First-principles data

1L HfSe2 on 1L GaSe in parallel orientation with AbbA BcA registry, sites lettered from the bottom, anions in capitals, strained to a common lattice; rev-vdW-DF2 (remark: not checked against measurements); valence band edge referenced to the upper vacuum level: -5.747 eV; conduction band minimum relative to the top vacuum level: -5.173 eV
clean α-Al2O3(0001), reaction Al(acnac)* + Hacnac(g) → Al(acnac)2* + H* (on O) (acnac = 4-iminopent-2-en-2-olate) at a top Al atom (originally bonded to 3 O), 1.37 nm² cell; ωB97M-V//r2SCAN+rVV10 (remark: not checked against measurements; a state may be metastable; crowded by its periodic images); ligand uptake energy (negative = exothermic): -2.67 eV
one F atom replacing one O atom in a-InGaZnO4 at a reduced density of 4.75 g/cm³, Fermi level at the conduction band minimum, against ½F2 and ½O2; HISS (remark: a learned potential made the glass; not checked against measurements); formation energy standard deviation among defect sites, charge +1: 0.31 eV
the gas-phase dissociative ionization e⁻ + HfCl4(SMe2) → HfCl4⁺ + Me2S + 2 e⁻; ωB97M-V//ωB97X-D3(BJ) (remark: not checked against measurements); 0 K thermochemical limit for the reaction: 12.20 eV
SiBrI3(ads) → SiBrI2(ads) + I(ads) on Si-terminated tetragonal WSi2(112); RPBE//rev-vdW-DF2 (remark: not checked against measurements; an adsorbate has partly split); energy of reaction with all species adsorbed separately: -0.34 eV
(101) face of alpha-cristobalite SiO2 carrying 4.9 hydroxyls per square nanometre as single silanols, surface O atom (bonded to Si; accepting an H bond from N, accepting 2 H bonds from O; 0.1 Å below the adsorbate-free surface's top heavy atom) beside reacted Ta(NtBu)(NMe2)3 (turned into C10H29N4Ta (with H2 from the slab, on O)), coverage 0.61 per nm²; r2SCAN ΔSCF on r2SCAN+rVV10 geometries (remark: its lab check passed, but had no case like this; other products may be lower); EB(O 1s) (adsorbate-free surface E_vac = 0, calibrated to one experimental line): 535.30 eV; O 1s relative binding energy (substrate line set to zero): -2.67 eV; initial-state contribution to the substrate-referenced oxygen 1s binding-energy shift: -1.98 eV; final-state contribution to the O 1s core-level shift relative to the substrate peak: -0.69 eV
an extra Al atom in amorphous Zn2SiO4, charge +1, mean over cells; HSE06 on r2SCAN geometries (remark: not checked against measurements; a learned potential made the glass; charge or spin leaves the guest in some cells); migration barrier over 10 Å from the lowest-energy site: 3.89 eV
WC (P-6m2, #187), free-standing (0001) nanofilm (thickness 4.12 nm), 29 atomic layers, both faces W-terminated, 300 K, current along [11-20]; RPBE on rescaled r2SCAN geometries (remark: not checked against measurements); ballistic conductance per unit width G/W: 16.3 G₀/nm; ballistic conductance per unit cross-sectional area: 0.304 ×10¹⁵ S/m²; ratio of ballistic conductance per cross-sectional area to that of the bulk: 1.11; (σ/τ)/(σ/τ)_bulk at equal constant τ: 1.09
antipolar o-ZrO2 (100) film (Pbca, freestanding, 6 cation layers thick), indexed on a 10.1 × 5.3 × 5.1 Å cell, with 2 HF taken up on each face per 27 Å² cell; r2SCAN+rVV10 (remark: not checked against measurements); layer-averaged bond length for cation layer 1 (layer 1 outermost, both faces averaged): 2.119 Å; layer-averaged bond length for cation layer 2 (layer 1 outermost, both faces averaged): 2.151 Å; layer-averaged bond length for cation layer 3 (layer 1 outermost, both faces averaged): 2.150 Å
Hf(NH2)Cl2(a) → Hf(NH2)Cl(a) + Cl(a) on HfN(100)-Hf/N; rev-vdW-DF2; Hf-Cl separation at the saddle point for the dissociating bond: 3.41 Å; imaginary frequency of the transition state (magnitude, rigid slab): 62 cm-1; net Bader charge on the adsorbate in the activated complex: -0.87 e; zero-point energy correction to the forward activation energy: -0.01 eV
Nb(110) with 4.9 Cl/nm² on the terrace, etch step *NbO + *Cl → NbOCl(g) (the Nb is an adatom, and takes Cl from the terrace), 1.23 nm² cell; rev-vdW-DF2//r2SCAN+rVV10 (remark: not checked against measurements; the open-shell product is less sure; the saddle may be that of another motion); maximum energy climb along the path through desorption, from any state to a later one: 5.46 eV
cubic MgO (210) slab model (rock salt, Fm-3m, 16 cation layers, no substrate), 2×1 cell, with 4 H2O taken up on each face per 39 Å² cell; PBEsol on r2SCAN+rVV10 geometries (remark: not checked against measurements); energy relative to the bulk rock salt (Fm-3m) phase and free H2O at 0 K: -93.4 meV per cation
W at the Σ5 (310)[001] symmetric tilt grain boundary in fcc Cu, one solute atom per 0.81 nm²; DFT (PBEsol) (remark: only its sign in r2SCAN was checked against measurements); Rice-Wang change in cleavage work per impurity atom (negative when embrittling), impurity left in place on cleavage: 1.77 eV
two-atom system of uncharged Ca and Pb in free space, lowest electronic state found, relative to the separate atoms; scalar-relativistic r2SCAN (remark: not checked against measurements); V(r = 0.7 Å): 752.0 eV; V(r = 0.8 Å): 458.3 eV; V(r = 0.9 Å): 292.1 eV
polar orthorhombic (Pca21) HfO2 with Er on 6.25% of the cation sites and compensating vacancies on 1.56% of the O sites, stress-free, one quasi-random Hf30Er2O63 cell, uniform polarization reversal through the tetragonal structure; DFT (LDA) (remark: the same calculation in r2SCAN+rVV10 missed its lab check; the tetragonal structure is distorted; real films switch at far lower fields); forward intrinsic coercive field (maximum-slope estimate from the switching path): 17.1 MV/cm; theoretical intrinsic coercivity from the steepest slope of the polarization-reversal path, backward: 12.7 MV/cm
gas-phase protolysis Cu(iPr-amd) + N2H4 → Cu(NH2NH) + HiPr-amd, HiPr-amd: N,N'-diisopropylacetamidine, iPr-amd: N,N'-diisopropylacetamidinate; PW6B95-D3(BJ)//ωB97X-D3(BJ) (remark: the same calculation in ωB97M-V missed its lab check on activation energies; the saddle lies below the separated products); enthalpy of activation at 298 K (singlet pathway, from separated reactants): -67.3 kJ mol⁻¹
gas-phase DI channel e⁻ + MoOClI → 2e⁻ + MoClI⁺ + O; PBE0-D3(BJ)//ωB97X-D3(BJ) (remark: not checked against measurements); 0 K thermochemical limit for the reaction: 14.76 eV
Mo(110) (clean surface), reaction MoOCl4 → MoOCl3* + Cl* at a full inhibitor layer of pyridine (bound by pyridine → C5H4N* + ½ H2; 4.6 per nm²), less one molecule per cell,, 1.54 nm² cell; optB88-vdW//r2SCAN+rVV10 (remark: not checked against measurements; from a constrained structure, not a true saddle; the inhibitors move aside, over an unknown barrier); energy of the transition state with respect to the separated reactants: -3.16 eV
amorphous Si3N4 with surface densities of 4.3 NH2 and 4.3 NH per nm², reaction C3H7Cl2Si* + H* → C3H8 + Cl2Si* at a full inhibitor layer of trichloro(propyl)silane (bound by Si(nPr)Cl3 + H* → SiC3H7Cl2* + HCl; 2.6 per nm²), 1.16 nm² cell; r2SCAN+rVV10 (remark: this method missed its lab check on layers' densities and losses; its edge-sharing tetrahedra may be unusually reactive; one patch of a glass that a learned potential made; the slab has a lower form); activation barrier: 3.31 eV; ΔE_rxn (adsorbed products): 0.54 eV; ΔEr (gaseous product desorbed): 0.63 eV; byproduct desorption energy, E_des: 0.09 eV
pristine (100) surface of TiN, full inhibitor layer of benzenethiol (bound by PhSH → C6H5S* + ½ H2), 1.78 nm² cell, 2.8 molecules per nm²; r2SCAN+rVV10; average S-Ti bond length to the surface: 2.53 Å; mean Bader (QTAIM) charge of a molecule's largest adsorbed fragment: -0.61 e; shift in the slab cell's dipole moment on inhibitor coverage, relative to the uninhibited surface (positive end towards vacuum counted as positive): -1.22 e Å
NiSi2 (Fm-3m), free-standing 0.72 nm thick (100) film, 5 atomic layers, both faces Si-terminated; DFT (r2SCAN); density of states at the Fermi level: 0.316 states/(eV atom)
the gas-phase reaction HfCp(NMe2)3 → HfCp(NMe2)2 + NMe2; a collision-limit estimate on PBE0-D3(BJ) (remark: not checked against measurements); maximum possible log10 k∞ at 200 °C, k∞ in s⁻¹: -19.2; maximum possible log10 k∞ at 300 °C, k∞ in s⁻¹: -12.4; maximum possible log10 k∞ at 400 °C, k∞ in s⁻¹: -7.6
N_ad on free-standing ML 2H-MoSe2; r2SCAN+rVV10 (remark: the same atoms are lower as another defect; not checked against measurements); binding energy of the free neutral atom to the sheet (positive if bound): 0.46 eV
Si, Pt–C defect pair (Pt_Si–C_i), charge +1, spin 1/2, about Cs symmetry, nucleus: Si with 1 C at 1.81 Å and 3 Si at 2.34 to 2.39 Å, 1.81 Å from the atom with the most spin; hybrid DFT (HSE06) (remark: the isotropic part lacks core polarization); ²⁹Si HFC Axx (principal value of smallest magnitude): 29.5 MHz; ²⁹Si A-tensor principal component of second-largest magnitude: 29.5 MHz; largest-magnitude principal value of the ²⁹Si hyperfine tensor: 31.9 MHz